Computed values

HSE06 run on KAu₃Sn₃ (Pmmn), r2SCAN structure, axes a < b < c finished: mean Fermi velocity = 8.39 ×10⁵ m/s
scalar-relativistic r2SCAN run on an isolated pair of neutral Ca and Cs atoms, lowest electronic state found finished: energy of the next electron configuration found above the lowest (1.3 Å apart) = 0.09 eV, energy of the next electron configuration found above the lowest (1.4 Å apart) = 0.02 eV, energy of the next electron configuration found above the lowest (1.5 Å apart) = 0.24 eV, energy of the next electron configuration found above the lowest (1.6 Å apart) = 0.13 eV, energy of the next electron configuration found above the lowest (1.8 Å apart) = 0.06 eV, energy of the next electron configuration found above the lowest (2 Å apart) = 0.25 eV
rev-vdW-DF2//r2SCAN+rVV10 run on silanol-terminated SiO₂(101) in the α-cristobalite structure, αOH = 4.9 OH/nm² (single silanols only), reaction O-SiMe2(NMe2)* + H → O-SiMe(NMe2)(CH2)* + H2 (hydrogen abstraction by a radical; following O-H* + SiMe2(NMe2)2 → O-SiMe2(NMe2)* + HNMe2; the grafted Si is bonded to one O of the surface), 1.63 nm² cell (remark: not checked against measurements) finished: activation barrier (from the adsorbed state) = 0.22 eV, transition-state energy (relative to the separated reactants) = 0.13 eV, reverse barrier (from the adsorbed products) = 0.37 eV, overall barrier (largest rise from any state to a later one, desorption included) = 0.22 eV
HSE06 run on near-interface N dangling bond back-bonded to two Si for Si₃N₄ on polar Al₀.₂₅Ga₀.₇₅N faces, 3.3 Å into the amorphous Si3N4 from interface 1, the metal face, (0001), of Al0.25Ga0.75N against Si3N4, total charge 0, reaction: N• + H2 → N-H + H (remark: one path at one site in one model; not checked against measurements) finished: forward barrier = 0.23 eV, reverse barrier = 0.81 eV, reaction energy (final less initial state) = -0.58 eV
r2SCAN run on 4H-silicon carbide, C on the Si site (C(Si)), 4H polytype, charge 0, on the Si site with 4 C at 1.88 to 1.89 Å (remark: such values missed their lab check) finished: initial-state C 1s binding-energy shift from the perfect crystal (one atom 0.0 Å from the defect's centre) = 3.60 eV, initial-state C 1s binding-energy shift from the perfect crystal (mean over 4 atoms 1.7 Å from the defect's centre) = 0.79 eV, initial-state C 1s binding-energy shift from the perfect crystal (one atom 3.2 Å from the defect's centre) = -0.12 eV, initial-state C 1s binding-energy shift from the perfect crystal (mean over 2 atoms 4.7 Å from the defect's centre) = 0.11 eV
r2SCAN with HSE06 band edges run on zinc-blende cadmium sulphide (F4̄3m), substitutional Al on the Cd site (Al(Cd)) (remark: a further charge may be stable; this method missed its lab check) finished: highest stable charge = 1 e, lowest stable charge = 0.00 e
HSE06-D3(BJ)//r2SCAN+rVV10 run on fluorinated bixbyite In₂O₃(111), F areal density 3.4 × 10¹⁴ cm⁻², reaction In* + 3 F* + 2 HBr(g) → In vacancy + InFBr2(g) + 2 HF(g) at a top In atom (originally bonded to 3 O and 3 F), 1.78 nm² cell (remark: r2SCAN+rVV10 missed its lab check on which materials etch) finished: overall reaction energy per atom removed = 4.26 eV
DD-RSH-CAM run on monoclinic arsenic selenide (P2₁/c), interstitial P atom (Pᵢ) (remark: a lower state may be missing; this method missed its lab check) finished: transition level above valence band (+3/+1) = 0.59 eV, transition level below conduction band (+3/+1) = 1.60 eV, transition level above valence band (+1/-1) = 0.92 eV, transition level below conduction band (+1/-1) = 1.27 eV, transition level above valence band (-1/-3) = 1.86 eV, transition level below conduction band (-1/-3) = 0.33 eV
HSE06 on r2SCAN geometries run on amorphous In-Zn-O with In:Zn = 1:2, O atom (bonded to 1 In and 3 Zn at 1.95 to 2.13 Å), defect-free, quenched sample 2 (remark: such values missed their lab check; a learned potential made the glass) finished: quadrupole coupling C_Q of ¹⁷O = 1.99 MHz
r2SCAN run on Σ99(771)[11̄0] symmetric tilt CSL boundary in face-centred cubic Ag (remark: not checked against measurements; a lower structure may exist; may depend on the cell's size) finished: work of separation = 1.82 J/m²
harmonic transition-state theory on optB88-vdW//rev-vdW-DF2 run on surface reaction CH₃CH(C)NCHCNCCH₂(ads) + O(ads) → CH₃CH(C)NCHCNCCH(ads) + OH(ads) on Ni(111) (remark: the same calculation in rev-vdW-DF2 missed its lab check on barriers) finished: log10 of the forward rate constant in s⁻¹ (200 °C, per site at unit coverages) = 3.9, log10 of the forward rate constant in s⁻¹ (300 °C, per site at unit coverages) = 5.6, log10 of the forward rate constant in s⁻¹ (400 °C, per site at unit coverages) = 6.8, log10 of the backward rate constant in s⁻¹ (300 °C, per site at unit coverages) = 5.7
rev-vdW-DF2 with spin-orbit coupling run on 6-layer stack of H-MoTe2 in AbA BcB AbA BcB AbA BcB stacking, sites lettered from the bottom, anions in capitals (remark: not checked against measurements) finished: share of the conduction band minimum on layer 5 from the bottom = 20 %, share of the conduction band minimum on layer 6 from the bottom = 6 %
HSE06 on r2SCAN+rVV10 geometries run on zinc blende AlN with B on 20.8% of the cation sites, stress-free, one quasi-random Al38B10N48 cell (remark: this method missed its lab check) finished: calculated band gap (counting any defect levels) = 4.06 eV
r2SCAN with HSE06 band edges run on beta-gallium(III) oxide, interstitial W atom (Wᵢ) (remark: a lower state may be missing; an unsure finite-size correction; such peaks were too low in GaN) finished: emission peak if radiative (hole capture at charge +4) = 1.24 eV
r2SCAN on HSE06 geometries run on antiferrodistortive STO, Sr monovacancy (V(Sr)), charge -1, spin 1/2, about C1 symmetry, nucleus: Sr with 12 O at 2.63 to 2.88 Å, 2.78 Å from the atom with the most spin (remark: this charge is never the stable one; some of the distortion may be the host's own) finished: quadrupole coupling eQVzz/h of ⁸⁷Sr = 4.74 MHz, net spin on the atom (in its Voronoi cell) = -0.003 electrons
optB88-vdW//rev-vdW-DF2 run on the reaction OCHC(O)O* → OC(O)CO* + H* on Cu(111) (remark: not checked against measurements) finished: reaction energy (each species adsorbed separately) = 0.73 eV
r2SCAN+rVV10 run on Hf(NEtMe)4 adsorbed on Si(100)-(2×1), with one OH and one H on each dimer, and every OH on the same side of the row, coverage 0.42 per nm², intact (remark: not checked against measurements; at best metastable, as a reacted form is lower in r2SCAN+rVV10) finished: adsorption energy (negative if bound) = -1.06 eV
r2SCAN+rVV10 run on perovskite phase of LaAlO₃, (110) film at 0% biaxial strain, space group R-3c (remark: not checked against measurements; its symmetry isn't settled) finished: strain energy relative to the stress-free cell = 0.1 meV per formula unit, mean in-plane stress (positive if tensile) = -0.3 GPa
B2GP-PLYP-D3(BJ)//ωB97X-D3(BJ) run on gas-phase dissociative electron attachment e⁻ + Ga(NHMe) → Ga⁻ + NHMe (remark: not checked against measurements; an atom's spin-orbit lowering may be too small) finished: thermochemical threshold energy at 0 K = 3.22 eV
r2SCAN+rVV10 run on MFM capacitor at V = 0 (film: Pca21 Hf₀.₅Zr₀.₅O₂ (001), both electrodes: W (110)), 8 cation planes thick, ordered alloy, bcc W strained to fit the film, abrupt single-domain model, polarization counted from cubic fluorite, with 1/6 O removed for each outermost cation at its top interface, polarized toward the top interface (remark: not checked against measurements; includes any change in the interface's reconstruction) finished: energy change from the stoichiometric interface (relative to O2 at 0 K, uncorrected) = 4.84 eV per O removed
ωB97M-V//r2SCAN+rVV10 run on hydroxylated m-ZrO₂(1̄11), bridging OH coverage 4.5 nm⁻², reaction Ru(EtCp)2 → Ru(EtCp)* + EtCp* (Ru(EtCp)2 = bis(ethylcyclopentadienyl)ruthenium), 1.33 nm² cell (remark: not checked against measurements) finished: reaction energy (from the separated reactants to the adsorbed products) = 0.89 eV
r2SCAN+rVV10 run on polar orthorhombic (Pca2_1) Hf₀.₅Zr₀.₅O₂, Si on 6.25% of cation sites, uncompensated O vacancies on 3.12% of O sites, stress-free, one quasi-random Hf15Zr15Si2O62 cell (remark: the polar phase is strongly distorted) finished: density = 7.927 g/cm³, effective polar phonon frequency = 286 cm-1
rev-vdW-DF2//r2SCAN+rVV10 run on MgCl₂(101̄4), reaction Mg* + CH3CN(g) → Mg(CH3CN)* at a top Mg atom (originally bonded to 5 Cl), 1.56 nm² cell (remark: not checked against measurements) finished: reaction energy of the ligand's uptake = -0.84 eV
PBEsol ΔSCF on HSE06 geometries run on Si(001)/SiO₂/ZrO₂ stack, Zr atom (bonded to 6 O at 2.02 to 2.45 Å; 4.8 Å into the amorphous ZrO2 from the SiO2/ZrO2 interface nearest the channel's upper face) in a stack (remark: atoms' shifts narrowly missed their lab check; one small model of the interface; a final state kept from drawing electrons into an empty level) finished: core-level Zr 3d binding-energy shift (relative to the mean line inside the amorphous ZrO2) = 0.18 eV, initial-state part of the Zr 3d shift (relative to the mean line inside the amorphous ZrO2) = 0.15 eV, final-state (screening) part of the Zr 3d shift (relative to the mean line inside the amorphous ZrO2) = 0.03 eV
RPBE//rev-vdW-DF2 run on reaction Cu(acac)2* → Cu(CH3C(O)CHC(CH2)O)(acac)* + H* on Al-terminated θ-CuAl2(001) precovered with 2.7 CH3CH(CH2)CH3 per nm², 1.83 nm² cell, acac: acetylacetonate (remark: the surface itself rearranges; it may split as it lands; the search may have missed a lower arrangement of the layer) finished: activation barrier from the adsorbed reactant = 1.16 eV
HSE06-D3(BJ)//r2SCAN+rVV10 run on a-HfO₂ slab with 6.7 surface OH per nm², HfCl4 adsorbed on a full inhibitor layer of butanethiol (bound by BuSH + OH* → C4H9S* + H2O; 3.3 per nm²), less one molecule per cell,, 1.19 nm² cell (remark: not checked against measurements; one patch of a glass that a learned potential made) finished: molecular adsorption energy (negative if bound) = -1.92 eV
HSE06 run on Si2N2O (Cmc21), vacancy of N next to interstitial H, charge -1, spin 1/2, about C1 symmetry, nucleus: Si with 1 H at 1.54 Å, 1 O at 1.66 Å and 2 N at 1.78 to 1.81 Å, with the most spin (remark: this charge is never the stable one) finished: net spin on the atom (in its Voronoi cell) = 0.249 electrons, net s spin on the atom (in its PAW sphere) = 0.036 electrons, net p spin on the atom (in its PAW sphere) = 0.060 electrons, net d spin on the atom (in its PAW sphere) = 0.025 electrons
RPBE//rev-vdW-DF2 run on Mo((CH3)3CN) adsorbed on Mo(110) precovered with 10.7 O per nm², 1.12 nm² cell (remark: the same calculation in rev-vdW-DF2 missed its lab check on clean surfaces; the layer rearranges into a higher form than its reference, and a lower one may exist; the layer has a lower arrangement that the search missed) finished: formation energy (against Mo(s), CH4(g), NH3(g) and H2(g)) = 5.02 eV
r2SCAN + Landauer transport run on hcp Ru(0001) / 7 atomic planes of N-terminated WC-type TaN(0001) / hcp Ru(0001) junction, listed from the bottom up, matched at 16:13:16 surface cells, strained by up to 1.4%, each crystal's close-packed rows turned from the last one's by 14° then 14° (remark: this method missed its lab check on sharp joins of pure metals; an idealized interface) finished: specific resistance = 9.84 fΩ m², mean electron reflection probability = 94.3 %, Landauer conductance per area = 0.09585 ×10¹⁵ S/m²
r2SCAN run on the Σ3 (22-1)/(001)[1-10] asymmetric tilt grain boundary in bcc W finished: shortest W-W distance = 2.54 Å
binary-encounter-Bethe (BEB) theory on Hartree-Fock orbitals with an ωB97M-V threshold run on gaseous SnOI2, name: diiodooxotin (remark: not checked against measurements) finished: electron-impact ionization rate coefficient (Maxwellian electrons, kT = 2 eV) = 5.5e-16 m³/s, electron-impact ionization rate coefficient (Maxwellian electrons, kT = 3 eV) = 4.3e-15 m³/s, electron-impact ionization rate coefficient (Maxwellian electrons, kT = 5 eV) = 2.6e-14 m³/s, electron-impact ionization rate coefficient (Maxwellian electrons, kT = 10 eV) = 1.2e-13 m³/s
r2SCAN+rVV10 run on non-polar orthorhombic (Pbcn) HfO2 with La on 6.25% of the cation sites and compensating vacancies on 1.56% of the O sites, with the dopants filling adjacent cation planes in turn, normal to the polar phase's c axis, stress-free, Hf30La2O63 cell (remark: not checked against measurements) finished: calculated band gap (counting any defect levels) = 4.05 eV